| crystal | symmetry | case | functional | remark | density of states N(E) averaged over approximately E_F ± 0.4 eV [states/eV per atom] |
|---|---|---|---|---|---|
| tungsten monoboride | C2/c, monoclinic | neutral B self-interstitial, 32-atom cell | PBE | - | 0.304 |
| ordered W0.5Mo0.5N | P6_3/mmc, hexagonal | C dopant on a N site, 1 in 16 | vdW-DF2 | - | 0.354 |
| ordered W0.25Mo0.75N | P-3m1, trigonal | Nb dopant on a Mo site (site 2 of 2), 1 in 12 | PBEsol | - | 0.377 |
| HfZrC | Pmn2_1, orthorhombic | Ta dopant on a Hf site, 1 in 8 | r2SCAN+SOC | - | 0.544 |
| BaAl4 | I4/mmm, tetragonal | neutral vacant Al site (4-fold site), 25-atom cell | PBE | - | 0.327 |
| NbWS2Te2 | P3m1, trigonal | neutral W on the Nb site, 24-atom cell | PBE+D3(BJ) | doubtful | 0.356 |
| Ag2CuAl2 | Immm, orthorhombic | neutral Cu on the Al site, 35-atom cell | LDA | - | 0.299 |
| cobalt aluminide | P4/mmm, tetragonal | Zn dopant on an Al site, under -2% of biaxial strain in the (001) plane, 1 in 16 | PBE | - | 0.422 |
| orthorhombic NiGe | Pnma | - | LDA | - | 0.319 |
| TaNbC | P3m1 | neutral Ta-on-Nb antisite, 27-atom cell | r2SCAN | - | 0.282 |
| B1 germanium carbide | - | - | PBEsol | - | 0.349 |
| SnSi3Ge4 | P3m1 | Al substituting for Sn, 1 in 4 | GFN1-xTB (tight binding) | - | 0.130 |